First-principles data

* CuTi$_2$(PO$_4$)$_3$ [#167], Cu 2p3/2 level: HSE06 binding energy below the valence band edge 928.51 eV
* Mg4Se3S [Pmn21], holes: HSE06 + SOC Seebeck coefficient S at T = 300 K and doping concentration 1e+18 cm⁻³ 560 μV/K, Seebeck coefficient S at T = 300 K and doping concentration 1e+19 cm⁻³ 365 μV/K, Seebeck coefficient S at T = 300 K and doping concentration 1e+20 cm⁻³ 192 μV/K, Seebeck coefficient S at T = 300 K and doping concentration 1e+21 cm⁻³ 64 μV/K
* U(PO4)Cl [Cmcm]: r2SCAN+U closest P–O contact distance 1.52 Å, closest U–O contact distance 2.21 Å, closest U–Cl contact distance 2.82 Å
* Ba$_3$CuRu$_2$O$_9$ [#11]: r²SCAN magnetic moment 0.00 Bohr magnetons per atom